DFT results

At the PBEsol+U level, Ra<sub>2</sub>ZrTiO<sub>6</sub> (No. 225) (remark: doubtful: it includes the strain energy of another functional's geometry) shows an enthalpy of mixing ΔH<sub>mix</sub> from the Pm-3m end members RaTiO<sub>3</sub> and RaZrO<sub>3</sub> of -7.619 meV/atom.
At the PBEsol level, Ca<sub>4</sub>As<sub>2</sub>ClBr (No. 10) shows a frequency of the lowest Γ-point optical mode (negative values denote imaginary frequencies) of 57.81 cm-1.
According to DSH, Mg2AsSbO6 (R-3) has a calculated E<sub>g</sub> (direct) of 3.877 eV.
At the r2SCAN level, MgPbSn<sub>2</sub>Te<sub>4</sub> (No. 10) (+4.5% biaxial strain in the (001) plane, other dimensions held) (remark: without LO-TO splitting) shows a highest phonon wavenumber at q = 0 (without LO–TO splitting) of 140 cm-1.
According to DSH, CaAgSeI (R-3m) has a calculated bandgap of 3.38 eV.
According to HSE06, MnBeZn<sub>2</sub>O<sub>4</sub> (No. 121) has a calculated bandgap of 2.18 eV.
According to PBEsol, BaCaCu2Zn2 (P-3m1) has an enthalpy of formation of -0.12 eV/atom.
According to r2SCAN, CuHg<sub>2</sub>AlTe<sub>4</sub> (No. 82) has a mass density of 6.685 g/cm3, a mean nearest-neighbour distance of 2.652 Å, a unit cell dimension a of 6.321 Å, a c-axis length of 12.46 Å and an average nearest-neighbor distance at the 4-coordinate Te site of 2.729 Å.
According to r2SCAN, KPt2Se3 (R-3m) has a mass density of 7.164 g/cm3, a mean nearest-neighbour distance of 2.613 Å, a unit cell dimension a of 7.421 Å, a c-axis length of 19.43 Å and an average nearest-neighbor distance at the 19-coordinate K site of 3.918 Å.
According to PBEsol, W<sub>3</sub>NbRh<sub>2</sub> (No. 42) has an enthalpy of formation of 0.07 eV/atom.
At the HISS level, NiAu<sub>2</sub>Zn (No. 225) shows an average DOS within approximately ±0.2 eV of the Fermi level of 0.308 states/eV per atom, a mean Fermi speed of 11.48 10⁵ m/s, a polycrystalline shear modulus in the Voigt-Reuss-Hill approximation of 26.21 GPa, a modulus of elasticity (Hill average) of 74.43 GPa, a C11 of 156.2 GPa and a C12 of 154.5 GPa.
At the PBEsol level, MnRh<sub>2</sub>Ga (No. 225) (+1.5% uniaxial strain along [001]) shows a magnetic moment per atom of 1.02 μB per atom.